DFT results

LAK ΔSCF on r²SCAN geometries run on amorphous InGaZnO4 (cooled at 270 K/ps), Ga atom (neighbours O at 1.82, 1.84, 1.87 and 1.94 Å; nearest metal Zn at 3.15 Å), defect-free, quenched sample 7 (remark: not checked against measurements; a learned potential made the glass) finished: core-level Ga 2p binding-energy shift (relative to its element's mean in the defect-free film) = 0.04 eV